Formula	System	Functional	Remark	gas-phase electronic energy term in the Gibbs free energy barrier ΔG‡ at 25 °C [kJ/mol]	ΔΔG‡_solv (continuum model, 25 °C) [kJ/mol]	Zero-point correction to the Gibbs free energy barrier at 25 °C [kJ/mol]	Thermal enthalpy correction to ΔG‡ (excluding ZPE) at 25 °C [kJ/mol]	Contribution of the entropy of activation to ΔG‡ at 25 °C (−TΔS‡) [kJ/mol]
the aqueous cleavage of the Ge-H bond of GeH2(GeH3)-H (a cluster model of germanium) by HF2⁻	3 further explicit waters, etchant at 1 mol/L, direct path with no adduct	ωB97M-V/SMD//B3LYP-D4	this method missed its lab check; ωB97M-V's barriers for Ge and SiGe are far above those from measured etch rates	62.7	21.4	1.3	2.3	44.7
aqueous Si(CH2SiH3)F2-CH2SiH3 + H3O⁺ acid hydrolysis reaction (Si–C cleavage, cluster model of SiC or SiCO)	microsolvated by 3 additional H2O, c(etchant) = 1 mol/L, direct path without an adduct	ωB97M-V/SMD//B3LYP-D4	this method missed its lab check; probably too high, as the hydronium must stay beside the bond	125.4	9.0	4.5	2.5	50.2
H3PO4-facilitated splitting of the Si(OH)3-OB(OH)2 cluster (borosilicate glass model) at its Si-O linkage by a water molecule in aqueous medium	associative pathway, 3 additional explicit waters, etchant concentration 1 mol/L	ωB97M-V/SMD//B3LYP-D4	this method missed its lab check	-40.4	41.4	6.0	-8.0	72.7
aqueous cleavage of the Si-O bond of Si(CH(CH3)2)(OH)2-OSiH3 (a cluster model of a low-k film or a silane's monolayer) by HF with H3O⁺	3 more waters included explicitly, 1 mol dm⁻³ etchant with its components already associated, proceeds associatively	ωB97M-V/SMD//B3LYP-D4	this method missed its lab check	-73.2	72.4	9.0	-2.0	60.8
hydrolysis of the Si-H bond of SiH(GeH3)F-H (SiGe cluster model) in water	associative mechanism, in pure water, 3 extra water molecules treated explicitly	ωB97M-V/SMD//B3LYP-D4	this method missed its lab check	57.9	-16.4	-6.1	-0.4	41.1
cleavage of the Si–N bond of the silicon nitride cluster model Si(NH2)2F-NHSiH3 by H3PO4 in aqueous solution	associative pathway, 2 additional explicit waters, etchant concentration 1 mol/L	ωB97M-V/SMD//B3LYP-D4	this method missed its lab check; probably overstates the barrier, as another protonated group would leave first; ωB97M-V's Si-N barriers are far below those from measured etch rates	-58.5	95.8	-12.1	3.7	-10.0
aqueous cleavage of the Si-O bond of Si(CH3)3-OSi(CH3)2(OSi(CH3)3) by acid hydrolysis with H3O⁺	microsolvated by 3 additional H2O, c(etchant) = 1 mol/L, direct path without an adduct	ωB97M-V/SMD//B3LYP-D4	this method missed its lab check; probably too high, as the hydronium must stay beside the bond	-25.3	53.1	6.8	3.2	46.3
attack by H2O2, with retention of its O–O bond, that ruptures the Zr–O bond of a Zr(OH)2F-OZr(OH)3 cluster representing ZrO2 in aqueous medium	microsolvated by 3 extra waters, 1 mol/L etchant, metal binds the entering ligand first	ωB97M-V/SMD//B3LYP-D4	this method missed its lab check; a lower path may exist; the metal has fewer neighbors than in many solids, so may react far more easily than its film; the metal may hold too few waters; ωB97M-V's barriers on metals are below measured ones; forms with a further bridge, which can be much lower, were left out	78.3	12.6	1.6	-4.3	8.1
Ge-H bond breaking on germanium with H2O as the attacking species (Ge(GeH3)3-H cluster, aq.)	adduct-free direct route in pure H₂O, 3 explicit waters in addition to the reactants	ωB97M-V/SMD//B3LYP-D4	this method missed its lab check; ωB97M-V's barriers for Ge and SiGe are far above those from measured etch rates	196.1	-39.1	-8.4	-2.2	51.1
wet chemical oxidation of the Ge-Si bond in SiGe (cluster model Ge(GeH3)(SiH3)(OH)-SiH3) by aqueous H2O2	3 additional explicit water molecules, 1 M etchant, stepwise oxidation	ωB97M-V/SMD//B3LYP-D4	this method missed its lab check; ωB97M-V's barriers for Ge and SiGe are far above those from measured etch rates	-29.6	54.7	1.0	-4.5	63.4
cleavage of the Si–N bond of the silicon nitride cluster model Si(NH2)2F-NHSiH3 by HF in aqueous solution	associative pathway, 6 additional explicit waters, etchant concentration 1 mol/L	ωB97M-V/SMD//B3LYP-D4	this method missed its lab check; probably overstates the barrier, as another protonated group would leave first; ωB97M-V's Si-N barriers are far below those from measured etch rates	66.8	-7.0	-6.2	0.1	-0.6
Y–O bond cleavage in Y(OH)2(H2O)-OY(OH)2(H2O) (a cluster model of Y2O3) by HF2⁻ in aqueous solution	microsolvated by 3 extra waters, 1 mol/L etchant, metal binds the entering ligand first	ωB97M-V/SMD//B3LYP-D4	this method missed its lab check; the metal has fewer neighbors than in many solids, so may react far more easily than its film; the metal may hold too few waters; ωB97M-V's barriers on metals are below measured ones; forms with a further bridge, which can be much lower, were left out	65.5	-15.1	-5.2	-0.7	0.3